Crystal	Symmetry	Functional	Remark	Mixing energy relative to Cs3InF4 and K3InF4 in the R3m structure [meV per atom]
CsK2InF4	Cm	SCAN	doubtful: it includes the strain energy of another functional's geometry	36.18